DFT results

According to DFT (PBEsol), Pb2 S1 Se1 (space group P4/mmm) (+2% [001] uniaxial strain) has a lattice constant a of 4.241 Å, a lattice constant c of 6.124 Å, a density of 7.921 g/cm³, a mean distance to the nearest neighbour of 2.999 Å, a shortest distance from S to its first shell of neighbours of 2.999 Å and a longest distance from S to its first shell of neighbours of 3.062 Å.

According to DFT (PBE), Co4GaBi (space group P-6m2) has a magnetic moment of 0.59 μB/atom.